Calculated properties

Compound & Case & Method & Remark & Lowest unoccupied energy level of the slab relative to vacuum after the reaction step and removal of any gaseous product [eV] \\
\hline
Si(110) with a monolayer of F (one on each outermost Si atom) & etch step (*Si)(*SiF)2SiF + H2O(g) + H2O(g) → (*Si)(*SiF)2Si(OH) + HF(g) + H2O(g) (H2O replacing F, with a second H2O as the proton's relay), 1.25 nm² surface cell & HSE06-D3(BJ)//r²SCAN+rVV10 & its k-points omit Γ, so the gap may be too wide & -4.84 \\